{"formula": "Pb3Mg3(TeO6)(PO4)2", "sg": "P321", "xc": "DFT (r2SCAN)", "mean Bader atomic volume of lead [Å³]": 23.1, "mean Bader atomic volume of magnesium [Å³]": 5.0, "mean Bader atomic volume of phosphorus [Å³]": 2.9, "mean Bader atomic volume of tellurium [Å³]": 8.3, "mean Bader atomic volume of oxygen [Å³]": 15.9}
{"formula": "Fr₂H₅K₃", "sg": "No. 12", "xc": "r2SCAN+rVV10", "mean Bader atomic volume of francium [Å³]": 46.8, "mean Bader atomic volume of potassium [Å³]": 24.1, "mean Bader atomic volume of hydrogen [Å³]": 20.0}
{"formula": "IrMg₄RhSi₂", "sg": "No. 187", "xc": "DFT (r2SCAN)", "mean Bader atomic volume of magnesium [Å³]": 6.2, "mean Bader atomic volume of rhodium [Å³]": 33.2, "mean Bader atomic volume of iridium [Å³]": 37.0, "mean Bader atomic volume of silicon [Å³]": 18.9}
{"formula": "Cs₂FeH₆Li", "sg": "No. 164", "xc": "DFT (r2SCAN)", "mean Bader atomic volume of cesium [Å³]": 38.4, "mean Bader atomic volume of lithium [Å³]": 3.4, "mean Bader atomic volume of iron [Å³]": 11.5, "mean Bader atomic volume of hydrogen [Å³]": 11.3}
{"formula": "MoPd6Cu", "sg": "P4/mmm", "xc": "DFT (r2SCAN)", "mean Bader atomic volume of molybdenum [Å³]": 13.2, "mean Bader atomic volume of palladium [Å³]": 15.2, "mean Bader atomic volume of copper [Å³]": 11.7}
{"formula": "ZnSiP", "sg": "C2/m", "xc": "DFT (r2SCAN)", "mean Bader atomic volume of zinc [Å³]": 14.5, "mean Bader atomic volume of silicon [Å³]": 18.0, "mean Bader atomic volume of phosphorus [Å³]": 24.8}
{"formula": "Ge₂InPd₇", "sg": "No. 139", "xc": "DFT (r2SCAN)", "mean Bader atomic volume of palladium [Å³]": 17.3, "mean Bader atomic volume of indium [Å³]": 15.0, "mean Bader atomic volume of germanium [Å³]": 12.8}
{"formula": "Li2NbF6", "sg": "P-31m", "xc": "DFT (r2SCAN)", "mean Bader atomic volume of lithium [Å³]": 2.9, "mean Bader atomic volume of niobium [Å³]": 10.2, "mean Bader atomic volume of fluorine [Å³]": 13.5}